formula & symmetry & case & functional & formation energy per atom [eV per atom] \\
\hline
Sn$_{2}$NaAs$_{2}$ & R$\bar{3}$m & - & r2SCAN & -0.31 \\
Pd$_{2}$Ir$_{3}$Os$_{2}$ & R$\bar{3}$m & spin-restricted & r2SCAN & 0.10 \\
Pd$_{2}$Zr$_{2}$Sc & I4/mmm & - & PBEsol & -0.65 \\
Tl$_{2}$Ti$_{3}$B$_{4}$ & R$\bar{3}$m & - & r2SCAN & -0.64 \\
VCoSn4 & P4/nbm & - & r2SCAN & 0.05 \\
CsK2Ba6Pt5Zn4GaC12 & P-6m2 & - & r²SCAN+rVV10 & -0.39 \\
Ni$_{2}$FeTe & Cmcm & - & r2SCAN & -0.07 \\
Bi$_{4}$Pb$_{3}$Pd$_{3}$ & I422 & - & r²SCAN+rVV10 & -0.17 \\
GaTi$_{4}$Hf$_{2}$CsSi$_{9}$Te$_{2}$ & Pmm2 & - & r²SCAN+rVV10 & -0.66 \\
ordered MgSe$_{0.5}$S$_{0.5}$ & P$\bar{6}$m2 & - & r²SCAN+rVV10 & -1.55 \\
VTi$_{2}$Si$_{2}$ & P4/mbm & - & r2SCAN & -0.74 \\
Ni$_{3}$ZnPb$_{2}$O$_{6}$ & P4/nmm & - & r²SCAN+U & -1.28 \\